{"compound": "low-density amorphous SiO2", "system": "one H2 molecule, at one cell's bottleneck, in a ring of 8 Si and 8 O atoms, centred 2.79 Å from the nearest atom of the undisturbed glass, closest contact H to O 2.58 Å", "method": "PBE0-D3(BJ) on r2SCAN+rVV10 geometries", "remark": "not checked against measurements; the glass is a bond-switching model", "activation energy of permeability (peak of the lowest-barrier path across the glass, gas-phase reference) [eV]": -0.08, "percolation barrier for diffusion through the glass, measured from the deepest site [eV]": 0.06}
{"compound": "porous organosilicate glass (SiCOH) with two methyl groups to three Si (modelled as Si27C18O45H54)", "system": "one Ne atom, at one cell's bottleneck, centred 2.89 Å from the nearest atom of the undisturbed glass, closest contact Ne to O 2.94 Å", "method": "PBE0-D3(BJ) on r2SCAN+rVV10 geometries", "remark": "not checked against measurements; the glass is a bond-switching model; a lower path may be missing", "activation energy of permeability (peak of the lowest-barrier path across the glass, gas-phase reference) [eV]": -0.05, "percolation barrier for diffusion through the glass, measured from the deepest site [eV]": 0.02}
{"compound": "amorphous SiOCN containing 11 atomic percent hydrogen (modeled as Si40O40N18C10H14)", "system": "one H2 molecule, at one cell's bottleneck, in a ring of 8 Si, 1 C, 2 N and 5 O atoms, centred 2.15 Å from the nearest atom of the undisturbed glass, closest contact H to H 2.09 Å", "method": "PBE0-D3(BJ) on r2SCAN+rVV10 geometries", "remark": "not checked against measurements; the glass is a bond-switching model; the top is approximate, as no saddle converged", "activation energy of permeability (peak of the lowest-barrier path across the glass, gas-phase reference) [eV]": 0.02, "percolation barrier for diffusion through the glass, measured from the deepest site [eV]": 0.18}
{"compound": "borophosphosilicate glass with three B and two P to 14 Si (modelled as Si28B6P4O75)", "system": "one CO molecule, at one cell's bottleneck, in a ring of 7 Si, 1 B, 2 P and 10 O atoms, centred 2.2 Å from the nearest atom of the undisturbed glass, closest contact C to O 2.55 Å", "method": "rev-vdW-DF2 on r2SCAN+rVV10 geometries", "remark": "not checked against measurements; the glass is a bond-switching model", "activation energy of permeability (peak of the lowest-barrier path across the glass, gas-phase reference) [eV]": 1.45, "percolation barrier for diffusion through the glass, measured from the deepest site [eV]": 1.67}
{"compound": "Si2N2O glass", "system": "one H2 molecule, at one cell's bottleneck, in a ring of 5 Si, 3 N and 2 O atoms, centred 1.5 Å from the nearest atom of the undisturbed glass, closest contact H to O 1.89 Å", "method": "r2SCAN+rVV10", "remark": "not checked against measurements; a learned potential made the glass", "activation energy of permeability (peak of the lowest-barrier path across the glass, gas-phase reference) [eV]": 1.93, "percolation barrier for diffusion through the glass, measured from the deepest site [eV]": 2.00, "ΔE_ZPE for the barrier to permeation [eV]": 0.21}
{"compound": "amorphous Si3N4", "system": "one Kr atom, at one cell's bottleneck, in a ring of 5 Si and 5 N atoms, centred 1.85 Å from the nearest atom of the undisturbed glass, closest contact Kr to Si 2.23 Å", "method": "rev-vdW-DF2 on r2SCAN+rVV10 geometries", "remark": "not checked against measurements; a learned potential made the glass; bonds of the glass change; a lower path may be missing", "activation energy of permeability (peak of the lowest-barrier path across the glass, gas-phase reference) [eV]": 10.33, "percolation barrier for diffusion through the glass, measured from the deepest site [eV]": 6.83}
{"compound": "hydrogenated amorphous silicon carbonitride (SiCN:H) with 21% H (modelled as Si46N32C26H28)", "system": "one CO2 molecule, at one cell's bottleneck, centred 1.41 Å from the nearest atom of the undisturbed glass, closest contact C to H 1.91 Å", "method": "PBE0-D3(BJ) on r2SCAN+rVV10 geometries", "remark": "not checked against measurements; the glass is a bond-switching model; for the intact gas, which may also react with the glass; the gas reacts beyond the saddle", "activation energy of permeability (peak of the lowest-barrier path across the glass, gas-phase reference) [eV]": 2.02, "percolation barrier for diffusion through the glass, measured from the deepest site [eV]": 1.57}
{"compound": "Si4O5N2 glass", "system": "one N2 molecule, at one cell's bottleneck, in a ring of 6 Si, 1 N and 5 O atoms, centred 1.98 Å from the nearest atom of the undisturbed glass, closest contact N to O 2.49 Å", "method": "PBE0-D3(BJ) on r2SCAN+rVV10 geometries", "remark": "not checked against measurements; a learned potential made the glass", "activation energy of permeability (peak of the lowest-barrier path across the glass, gas-phase reference) [eV]": 1.82, "percolation barrier for diffusion through the glass, measured from the deepest site [eV]": 2.08}